At the r²SCAN level, Ta at the Σ13 (320)[001] symmetric tilt grain boundary in fcc Cu (substituting on the most compressed Cu site, one solute atom per 0.69 nm²) (remark: this method missed its lab check) shows an energy change on moving the solute from a substitutional site in bulk Cu to the segregation site of 0.28 eV.